DFT results

Crystal	System	Method	Remark	Result
trivalent silicon defect bonded to three carbon atoms near the interface of SiO2 on the polar faces of 4H-SiC	0.8 Å into the 4H-SiC from interface 1, the Si face, (0001), of 4H-SiC against SiO2, total charge 0, reaction: Si-H → bare Si + H in a nearby bond	DFT (r2SCAN)	one path at one site in one model; the bonds that change differ from those named; the reactants have a lower arrangement; the same calculation in HSE06 missed its lab check	energy of the initial state relative to the neutral passivated site alone 0.05 eV
N(Si)2 dangling-bond defect near the Si(001)/Si2N2O interface	0.9 Å into the amorphous Si2N2O from interface 1, total charge 0, reaction: N-H → bare N + H in a nearby bond	DFT (r2SCAN)	one path at one site in one model; the bonds that change differ from those named; not checked against measurements	energy of the initial state relative to the neutral passivated site alone 0.28 eV; energy of the transition state relative to the neutral passivated site alone 2.72 eV; energy of the final state relative to the neutral passivated site alone 0.82 eV
near-interface N dangling bond back-bonded to two Si for Si3N4 on polar GaN faces	3.3 Å into the amorphous Si3N4 from interface 2, the N face, (000-1), of GaN against Si3N4, total charge 0, reaction: N-H → bare N + H on a nearby anion	DFT (r2SCAN)	one path at one site in one model; the reactants have a lower arrangement; not checked against measurements	energy of the initial state relative to the neutral passivated site alone 0.31 eV